Calculated properties

At the r2SCAN level, Zn2Ta2O7 (C2/c) shows a calculated band gap of 4.2 eV.
According to HSE06, CsBaMnO4 (Pnma) has a calculated band gap of 3.5 eV.